Calculated properties

| formula | symmetry | case | theory | remark | result |
|---|---|---|---|---|---|
| ordered Na0.75Li0.25S | No. 164 | +2.4% biaxial (0001) strain at constant perpendicular cell length | LDA | doubtful | hole mass (harmonic mean over directions) 1.244 m_e |
| ordered Hg0.25Mg0.75S0.5Se0.5 | No. 25 | - | r²SCAN | doubtful | hole mass (harmonic mean over directions) 0.606 m_e |
| ScIn2GaO6 | R3 | -2% uniaxial strain along [1-100] | LDA | doubtful | hole mass (harmonic mean over directions) 1.786 m_e |
| PbZnSSe | R3m | - | r2SCAN+SOC | - | hole mass (harmonic mean over directions) 0.587 m_e |
| lithium tetraiodoaluminate | No. 109 | - | PBE+D3(BJ) | doubtful | hole mass (harmonic mean over directions) 1.694 m_e |
| Li2NiZrO4 | C2/m | - | PW91 | - | hole mass (harmonic mean over directions) 1.390 m_e; largest spin moment on one atom 1.528 μB |
| PbSnI6 | R3 | -0.8% uniaxial strain along [11-20] | rev-vdW-DF2 | - | hole mass (harmonic mean over directions) 0.909 m_e; energy relative to the unstrained cell 0.123 meV/atom; uniaxial stress, positive in tension -0.114 GPa |
| VNbO5 | No. 8 | +1.5% equibiaxial strain in (001) | LAK | - | hole mass (harmonic mean over directions) 2.127 m_e |
| ordered Sc0.5Ga0.5N | No. 156 | +4.5% biaxial (11-20) strain at constant perpendicular cell length | LDA | doubtful | hole mass (harmonic mean over directions) 0.982 m_e |
| InYSi2O7 | No. 5 | - | GGA-PBE | doubtful | hole mass (harmonic mean over directions) 2.562 m_e |
| LuYSi2O7 | No. 5 | - | RPBE | - | hole mass (harmonic mean over directions) 2.738 m_e |
| Y5GaN6 | No. 187 | - | GGA-PBEsol | - | hole mass (harmonic mean over directions) 0.297 m_e |
| GaCuBr4 | No. 10 | - | PBEsol+D3(BJ) | doubtful: the gap is so narrow that the bands may be inverted | hole mass (harmonic mean over directions) 1.523 m_e |
| sodium bismuth titanate | No. 99 | external pressure of 8 GPa | optB88-vdW | - | hole mass (harmonic mean over directions) 1.521 m_e |
| HfZrSe4 | - | sheet, +3% uniaxial strain along a shortest lattice vector | GGA-PBEsol | - | hole mass (harmonic mean over directions) 0.151 m_e |
| ordered Sn0.75Si0.25O2 | No. 148 | - | LAK | doubtful: the k-points may have missed a band edge, or a crossing of bands | hole mass (harmonic mean over directions) 3.280 m_e |
| ordered CsTlBr1.5Cl1.5 | No. 42 | +1.6% strain applied along the [010] axis | GGA-PBEsol | doubtful | hole mass (harmonic mean over directions) 0.526 m_e |
| AlKSiO4 | No. 159 | - | r²SCAN | doubtful | hole mass (harmonic mean over directions) 1.893 m_e |
| ordered Ge2.5Sn0.5N4 | No. 166 | - | GGA-PBE | doubtful | hole mass (harmonic mean over directions) 0.837 m_e |
| Bi2Te2Se | - | two-dimensional crystal | PBE+D3(BJ) | - | hole mass (harmonic mean over directions) 0.519 m_e |
| InPt2LiF8 | No. 97 | - | GGA-PBE | doubtful | hole mass (harmonic mean over directions) 4.667 m_e |
| Sr3HfSn2O9 | P4/mmm | - | r²SCAN | doubtful | hole mass (harmonic mean over directions) 1.681 m_e |
| lead selenite | - | two-dimensional crystal, biaxial strain ε∥ = +0.75% | GGA-PBEsol | - | hole mass (harmonic mean over directions) 2.272 m_e |
| CsGeI2Br | No. 47 | - | GGA-PBE | - | hole mass (harmonic mean over directions) 0.365 m_e |